First-principles data

| formula | symmetry | system | functional | energy relative to the unstrained cell [meV/atom] | mean in-plane stress, positive in tension [GPa] |
|---|---|---|---|---|---|
| FeNiO2 | #123 | -1.5% biaxial strain in the (001) plane | MACE-MPA-0 (machine-learned potential) | 3.986 | -4.375 |